First-principles data

Task: estimate the r²SCAN-L result for orthorhombic Ag₄Sc₄Cd₃InAl₄ (Immm) (remark: doubtful: it includes the strain energy of another functional's geometry).
Answer: energy of mixing from AgScInAl and AgScCdAl in the Pmmm structure 3.379 meV/atom